DFT results

## InTi2Si2N5 (R-3m)
r2SCAN+rVV10 results
width of the clear window above the lowest plasmon: 0.00 eV
width of the hyperbolic range of photon energy: 1.24 eV
chroma C*: 18
lightness L*: 77
redness a*: 5
yellowness b*: 17

## RhLi₂H₃ (No. 71)
isotropic Eliashberg theory in PBEsol results
superconducting temperature by isotropic Eliashberg theory: 0.1 K

## LuLiTe₂ (No. 166)
r2SCAN+rVV10 results
remark: without LO-TO splitting
highest zone-center phonon frequency: 218 cm-1

## ZrMnSi (Pnma)
r2SCAN results
spin polarisation of the current: 0.0 %
lowest plasma frequency of any direction: 1.09 eV
highest plasma frequency of any direction: 1.53 eV
resistivity times mean free path: 64.9 10⁻¹⁶ Ω m²
resistivity times mean free path, along the best axis: 50.1 10⁻¹⁶ Ω m²
resistivity times mean free path, along the worst axis: 89.1 10⁻¹⁶ Ω m²

## Mg9Se8I2 (P-3m1)
DD-RSH-CAM with spin-orbit coupling results
calculated band gap: 3.27 eV

## IrRaSb (No. 198), wavelength: 633, thickness: 10
r2SCAN, from the optical spectrum results
plasma energy of the free electrons: 2.32 eV

## MoLa₂O₆ (No. 121)
r2SCAN+D4 results
density: 5.27 g/cm³
energy above competing phases: 91 meV/atom

## CuTh₂ (No. 140)
r2SCAN+rVV10 results
formation energy: -0.07 eV/atom

## BeNi₃Mg₂ (No. 166)
r2SCAN results
resistivity at 300 K of a square wire 8 nm wide in r2SCAN: 13.5 μΩ cm

## Mg2SiSe4 (Pnma)
r2SCAN+rVV10 results
net magnetic moment: 0.00 μB/atom

## BiNiSe2 (P4/nmm)
r2SCAN results
remark: the magnetic order is undecided
largest atomic moment: 0.27 μB
magnetisation: 0.00 T
size of the spin polarisation at Fermi level: 0.0 %
lead of parallel spins over the best other order: 0.0 meV per magnetic atom

## AlTlSe₂ (No. 140)
r2SCAN results
density: 6.07 g/cm³
energy above competing phases: 9 meV/atom
cohesive energy: 3.57 eV/atom

## PtSr₂ (No. 62), spin-paired calculation
r2SCAN results
formation energy: -0.70 eV/atom

## LiI3 (P-62m)
r2SCAN+D4, from the optical spectrum results
plasma energy of the free electrons: 5.00 eV

## Bi₂PbPo₂S₂ (No. 166)
optB86b-vdW results
formation energy: -0.34 eV/atom

## TlCd₂AsTe (No. 156)
r2SCAN with spin-orbit coupling results
valley splitting of the valence edge in r2SCAN: 0.000 meV